First-principles data

We ran PET-OMAD-S (machine-learned potential) on Cd2HgTe3 in I-4m2 (-1.6% biaxial strain in the (001) plane) (remark: without LO-TO splitting) and found that its maximum zone-center phonon frequency (no LO-TO splitting) is 151 1/cm.
When Sc3Al2InN6 in P-1 (P-1-type order, 43% pairs of dissimilar atoms) is calculated with DFT (PBEsol), the volume is 11 Å3/atom.
We ran SevenNet-l3i5 (machine-learned potential) on wurtzite InAs in P63mc (-1.2% biaxial strain in the (11-20) plane) and found that its wavenumber of the lowest-lying optical phonon at the Brillouin zone centre (negative if imaginary) is 47.88 1/cm.
We ran PET-OMat-S (machine-learned potential) on Li2Pt7Pd7 in Cm (remark: without LO-TO splitting) and found that its maximum zone-center phonon frequency (no LO-TO splitting) is 339 1/cm.
When Co2AgSn in Fm-3m is calculated with DFT (PBE) (remark: not the ground state), the density ρ is 9.736 g/cm^3, the average nearest-neighbor distance is 2.672 Å, the unit-cell edge length a is 6.171 Å and the mean bond length between the Co site and its 8 nearest neighbours is 2.672 Å.
When GaP in P6_3/mmc (external pressure of 1.5 GPa) is calculated with DFT-LDA, the near-Fermi-level density of states (DOS, window half-width ≈ 0.2 eV) is 0.178 states/eV per atom and the ⟨v_F⟩ is 3.166 10⁵ m/s.
When Cs2BrI in P4/mmm is calculated with MACE-MPA-0 (machine-learned potential), the bulk modulus is 11 GPa.
When WMo6 in R-3 ((0001) in-plane biaxial strain of -3%, no out-of-plane cell relaxation) is calculated with DFT (PBE), the near-Fermi-level density of states (DOS, window half-width ≈ 0.2 eV) is 0.585 states/eV per atom.